First-principles data

1. Ru(0001) with adsorbed SiH<sub>3</sub>SiH<sub>2</sub>: rev-vdW-DF2 (remark: an adsorbate has partly split; some starts fell apart, so it may be short-lived) q<sub>ads</sub> (Bader) 0.48 e, adsorption-induced work function shift Δφ for a surface area of 1.02 nm² per adsorbate -0.47 eV, upper end of the adsorbate's harmonic vibrational spectrum 2141 cm⁻¹
2. Mo(CH3C(CH2)(CH3)N)((CH3)3CN)Cl2 adsorbed on Mo(110) precovered with 6.8 N per nm², simulation cell of 1.75 nm² in the surface plane: rev-vdW-DF2 (remark: the surface itself rearranges; the layer rearranges into a higher form than its reference, and a lower one may exist) q<sub>ads</sub> (Bader) -2.01 e, ΔΦ<sub>ads</sub> -0.89 eV, upper end of the adsorbate's harmonic vibrational spectrum 3033 cm⁻¹
3. trimethylsiloxy-functionalized α-cristobalite SiO<sub>2</sub>(101) (2.4 OSiMe3 and 2.4 OH per nm²) with adsorbed MoCl<sub>5</sub>, molecular adsorbate, areal density 0.61 nm⁻²: r2SCAN+rVV10 (remark: distant slab atoms move, so it may depend on the cell's size; one of several forms of this termination) adsorbate net charge from Bader analysis -0.07 e, vacuum level shift upon adsorption 0.36 eV, adsorbate spin magnetic moment from Hirshfeld partitioning (absolute value) 0.98 μB
4. thiophene adsorbed on bare monoclinic HfO2(-111), coverage 0.76 per nm², intact: r2SCAN+rVV10 adsorbate net charge from Bader analysis 0.07 e, vacuum level shift upon adsorption -0.49 eV
5. HNEt2 adsorbed on Si(100)-(2×1), with one OH and one H on each dimer, and every OH on the same side of the row, molecular adsorbate, areal density 0.85 nm⁻²: r2SCAN+rVV10 adsorbate net charge from Bader analysis 0.08 e, vacuum level shift upon adsorption -0.44 eV
6. SiHOC(CF<sub>3</sub>)(CHC(CF<sub>3</sub>)(O)) on Rh(111): rev-vdW-DF2 q<sub>ads</sub> (Bader) -0.09 e, adsorption-induced work function shift Δφ for a surface area of 1.57 nm² per adsorbate 0.21 eV, upper end of the adsorbate's harmonic vibrational spectrum 3044 cm⁻¹
7. Ir(acac)2/Ir(111), acac: acetylacetonate: rev-vdW-DF2 q<sub>ads</sub> (Bader) 0.24 e, adsorption-induced work function shift Δφ for a surface area of 1.61 nm² per adsorbate -1.54 eV, upper end of the adsorbate's harmonic vibrational spectrum 3046 cm⁻¹
8. Zr(NMe2)4 adsorbed on TiN(111), with a full layer of O in the places of the next N, and H on one O in three, molecular adsorbate, areal density 0.62 nm⁻²: r2SCAN+rVV10 (remark: an idealized termination; at best metastable, as a reacted form is lower in r2SCAN+rVV10) adsorbate net charge from Bader analysis 0.02 e, change in work function on adsorption (ΔΦ) 0.16 eV